Calculated properties

With MS-PBEl, we obtain for a neutral Sn vacancy in SnGeTe3 [P-31m] (30-atom cell) a density of states within about 0.4 eV of the Fermi energy of 0.365 states/eV per atom.

Calculations on GaPtZr [P63/mmc] with hybrid DFT (HSE06) yield a density of states within about 0.4 eV of the Fermi energy of 0.490 states/eV per atom.

With DFT (PBEsol), we obtain for AgPt3 [I4/mmm] a density of states within about 0.4 eV of the Fermi energy of 1.099 states/eV per atom.

Calculations on a rhenium dopant on a lead site (Re_Pb) in PbO2 [Pnma] (site fraction 1/8) with hybrid DFT (HSE06) yield a density of states within about 0.4 eV of the Fermi energy of 0.064 states/eV per atom.

With DFT (PBEsol), we obtain for a copper dopant on a platinum site (Cu_Pt) (site 2 of 3) in AlZn3Pt4Sr2 [P-4m2] (x_Cu = 12.5%) a density of states within about 0.4 eV of the Fermi energy of 0.387 states/eV per atom.

Calculations on a neutral Ca interstitial in Ca5NbN4F2 [Amm2] (36-atom cell) with SCAN+rVV10 yield a density of states within about 0.4 eV of the Fermi energy of 0.116 states/eV per atom.

Calculations on a lead dopant on an aluminum site (Pb_Al) in perovskite AlTi3C (site fraction 1/8) with DFT (LDA) yield a density of states within about 0.4 eV of the Fermi energy of 0.738 states/eV per atom.

With DFT (PBEsol), we obtain for Co substituting for Ni in NiAl7 [Fm-3m] (1 in 4) (remark: doubtful) a density of states within about 0.4 eV of the Fermi energy of 0.449 states/eV per atom.

With r2SCAN+rVV10, we obtain for the neutral lanthanum vacancy (V_La) (7-fold site) in Sn3La5Br [P63/mcm] (simulation box of 36 atoms) a density of states within about 0.4 eV of the Fermi energy of 0.691 states/eV per atom.

Calculations on a neutral O vacancy (next to 3 Rh and 1 Zn) in MgRh3Zn2O8 [R-3m] (28-atom cell) with SG4 yield a density of states within about 0.4 eV of the Fermi energy of 0.506 states/eV per atom.

Calculations on Ca3Sc3ZnS8 [R-3m] with hybrid DFT (HSE06) yield a density of states within about 0.4 eV of the Fermi energy of 0.198 states/eV per atom.

Calculations on GaIrRuMn [R3m] with DFT (PBEsol) yield a density of states within about 0.4 eV of the Fermi energy of 0.588 states/eV per atom and a largest single-site spin moment (m_max) of 3.052 μ_B.